CH<sub>2</sub>OH* dissociation to CHOH* + H* at the (110) surface of molybdenum was studied in r2SCAN+rVV10//rev-vdW-DF2 (remark: the same calculation in rev-vdW-DF2 missed its lab check), where its E<sub>TS</sub> − E<sub>IS</sub>, with the adsorbed reactant as initial state equals 0.67 eV.
Within r2SCAN+rVV10//rev-vdW-DF2, the reaction CCHO* → CCO* + H* on Ru(10-11) (remark: the same calculation in rev-vdW-DF2 missed its lab check) is found to have an E<sub>TS</sub> − E<sub>IS</sub>, with the adsorbed reactant as initial state of 0.71 eV.